Within r²SCAN+U, CuCo2O3 [R3m, No. 160] is found to have a largest atomic magnetic moment of 2.34 Bohr magnetons, a saturation magnetization of 0.00 T and an energy change from FM to the most stable non-FM ordering of -102 meV per magnetic atom. Sr3CoRuO6 [C2/c] was studied in r²SCAN+U, where its largest atomic magnetic moment equals 2.60 Bohr magnetons, its saturation magnetization equals 0.00 T and its energy change from FM to the most stable non-FM ordering equals -2 meV per magnetic atom. Within r²SCAN+U+rVV10, CoInF7 [P4/nmm, No. 129] is found to have a largest atomic magnetic moment of 3.21 Bohr magnetons, a saturation magnetization of 0.00 T and an energy change from FM to the most stable non-FM ordering of -28 meV per magnetic atom. Y2MnNiSi2 [P2_1/m, No. 11] was studied in DFT (r2SCAN), where its largest atomic magnetic moment equals 3.60 Bohr magnetons, its saturation magnetization equals 0.00 T, its modulus of the electron spin polarization P(EF) equals 0.00 % and its energy change from FM to the most stable non-FM ordering equals -128 meV per magnetic atom. Within DFT (r2SCAN), KSrNbMoO6 [Fddd] is found to have a largest atomic magnetic moment of 0.70 Bohr magnetons, a saturation magnetization of 0.00 T, a modulus of the electron spin polarization P(EF) of 0.00 % and an energy change from FM to the most stable non-FM ordering of -38 meV per magnetic atom. Zn2Nb2Se5 [P1, No. 1] was studied in r²SCAN+rVV10, where its largest atomic magnetic moment equals 0.68 Bohr magnetons, its saturation magnetization equals 0.00 T and its modulus of the electron spin polarization P(EF) equals 0.00 %. Mn6WO12 [R-3, No. 148] was studied in DFT (r2SCAN), where its largest atomic magnetic moment equals 3.28 Bohr magnetons, its saturation magnetization equals 0.00 T and its energy change from FM to the most stable non-FM ordering equals -4 meV per magnetic atom. Within DFT (r2SCAN), Hf2Zr2Mo3Mn5 [P-6m2, No. 187] is found to have a largest atomic magnetic moment of 3.35 Bohr magnetons, a saturation magnetization of 0.00 T, a modulus of the electron spin polarization P(EF) of 0.00 % and an energy change from FM to the most stable non-FM ordering of -168 meV per magnetic atom. Cu2RuWO6 [P-1, No. 2] was studied in DFT (r2SCAN), where its largest atomic magnetic moment equals 0.33 Bohr magnetons, its saturation magnetization equals 0.10 T, its modulus of the electron spin polarization P(EF) equals 100 % and its energy change from FM to the most stable non-FM ordering equals 11 meV per magnetic atom. cerium vanadate [C2/m, No. 12] was studied in DFT (r2SCAN) (remark: the magnetic order is undecided), where its largest atomic magnetic moment equals 0.62 Bohr magnetons, its saturation magnetization equals 0.13 T and its energy change from FM to the most stable non-FM ordering equals 0.0 meV per magnetic atom. Within r²SCAN+U, SrMn3O4 [Cc, No. 9] is found to have a largest atomic magnetic moment of 3.99 Bohr magnetons and a saturation magnetization of 0.00 T. Within DFT (r2SCAN), Cr2ZnGe [P6_3/mmc, No. 194] is found to have a largest atomic magnetic moment of 3.13 Bohr magnetons, a saturation magnetization of 0.00 T, a modulus of the electron spin polarization P(EF) of 0.00 % and an energy change from FM to the most stable non-FM ordering of -417.8 meV per magnetic atom. Within r²SCAN+rVV10, Fe2AlSb [R-3m] (remark: the magnetic order is undecided) is found to have a largest atomic magnetic moment of 2.62 Bohr magnetons, a saturation magnetization of 0.83 T, a modulus of the electron spin polarization P(EF) of 19 % and an energy change from FM to the most stable non-FM ordering of 0.0 meV per magnetic atom. Hf4CoPd5Sn4 [P-42m] was studied in DFT (PBEsol), where its largest atomic magnetic moment equals 1.16 Bohr magnetons, its saturation magnetization equals 0.00 T, its modulus of the electron spin polarization P(EF) equals 0.00 % and its energy change from FM to the most stable non-FM ordering equals -32 meV per magnetic atom. Ti3W6Co [P4/mmm, No. 123] was studied in DFT (r2SCAN) (remark: the magnetic order is undecided), where its largest atomic magnetic moment equals 1.31 Bohr magnetons, its saturation magnetization equals 0.03 T, its modulus of the electron spin polarization P(EF) equals 7 % and its energy change from FM to the most stable non-FM ordering equals 0.0 meV per magnetic atom. Within r²SCAN+rVV10, V3As2Se3 [Cm, No. 8] is found to have a largest atomic magnetic moment of 1.93 Bohr magnetons, a saturation magnetization of 0.00 T and a modulus of the electron spin polarization P(EF) of 0.00 %.